Computed values

* O absorbed interstitially beneath the Si/Ti mixed-terminated (131) surface of C54-type TiSi₂, axes a < b < c, the most weakly bound atom of an adsorbed layer of 9.5 O atoms/nm² (7 per cell), with the others left on the surface, most stable site 2.15 to 4.3 Å deep: r²SCAN+rVV10 on rescaled rev-vdW-DF2 geometries (remark: the same calculation in rev-vdW-DF2 missed its lab check on pure metals) energy relative to O on the surface 2.27 eV
* subsurface interstitial O under the Al-terminated RuAl(100) surface, the most weakly bound atom of an adsorbed layer of 9.8 O atoms/nm² (7 per cell), with the others left on the surface, most stable site up to 2.15 Å deep: RPBE on rescaled rev-vdW-DF2 geometries (remark: the same calculation in rev-vdW-DF2 missed its lab check on pure metals; the layer reconstructs the surface, and other reconstructions may be lower; metastable, as a structure with a displaced host atom lies lower) energy relative to O on the surface 1.04 eV
* subsurface interstitial O under the Pd(111) surface, the most weakly bound atom of an adsorbed layer of 5.0 O atoms/nm² (3 per cell), with the others left on the surface, most stable site 2.15 to 4.3 Å deep: r²SCAN+rVV10 on rescaled rev-vdW-DF2 geometries (remark: the same calculation in rev-vdW-DF2 missed its lab check on pure metals) energy relative to O on the surface 1.74 eV
* interstitial O beneath the N-terminated (10-11) surface of ε-TaN, most favorable subsurface site in the top 2.15 Å for the most weakly adsorbed atom at a coverage of 4.8 O atoms per nm² (4 per supercell), the rest left on the surface: BEEF-vdW on rescaled rev-vdW-DF2 geometries (remark: the same calculation in rev-vdW-DF2 missed its lab check on pure metals; metastable, as a structure with another adatom moved lies lower) energy relative to O on the surface 1.65 eV